hexagonal NbAg₂ (space group P6/mmm) by HSE06 hybrid DFT => density of states within about 0.4 eV of the Fermi level 0.262 states/eV per atom
hexagonal IrCo₆ (space group P6̄m2), iron on the iridium site, 25% Fe-doped by DFT (PBEsol) => density of states within about 0.4 eV of the Fermi level 1.113 states/eV per atom, spin polarisation near the Fermi level -30.43 %, net spin moment of the cell 41.17 μB, largest spin moment on one atom 2.461 μB